First-principles data

According to RPBE, the (100) surface plane of rock-salt NbC (No. 225) has an Ea(H2(g) dissociative adsorption, RPBE) of 0.86 eV, a RPBE transition-state energy for H2 dissociation of 0.86 eV and an E_ads(dissociated H2, adjacent fragments, RPBE) of 0.76 eV.